Computed values

crystal & symmetry & system & method & remark & surface energy per unit area [J/m²] & measured \\
\hline
TiNiSi2 & Pmn2_1, orthorhombic & (100) slab, 9.5 Å thin film & r2SCAN+rVV10 & doubtful: it includes the strain energy of another functional's geometry & 1.68 & - \\
GaAlPSb & P3m1 & (11-20) surface, 4.1 Å film & r²SCAN & doubtful: it includes the strain energy of another functional's geometry & 0.46 & - \\
zinc-blende GaAs & F-43m & (110) surface, 22.4 Å film & PET-OMat-S+D3(BJ) (machine-learned potential) & - & 0.80 & surface energy 0.76 J/m² ((110) face, fracture surface energy) \\
CoNiCu & I4mm, tetragonal & (110) slab, 7.1 Å thin film & EAM (force field) & - & 1.81 & - \\
MgCdSSe & P3m1, trigonal & (11-20) slab, 8.3 Å thin film & PBEsol & - & 0.42 & - \\
magnesium silicon nitride & R3m, rhombohedral & (11-20) slab, 9.3 Å thin film & r²SCAN & doubtful: it includes the strain energy of another functional's geometry & 1.08 & - \\
Mg3ZnCd2Te6 & Cm & (010) surface, 6.8 Å film & CHGNet 0.3.0 (machine-learned potential) & - & 0.15 & - \\
TaNbAsP & Imm2, orthorhombic & (010) slab, 6.8 Å thin film & LDA & doubtful: it includes the strain energy of another functional's geometry & 2.81 & - \\